Simulation summary

Zr4NbGe3 in I4/mcm by r²SCAN → enthalpy of formation -0.80 eV atom⁻¹
TlCoO2(OH)2 in Cm by r2SCAN+rVV10 → enthalpy of formation -1.02 eV atom⁻¹
FrRaSiPN4 in Cmc21 by r2SCAN+D4 → enthalpy of formation -0.98 eV atom⁻¹
Sc2MoO6 in P2/c by r²SCAN → enthalpy of formation -3.08 eV atom⁻¹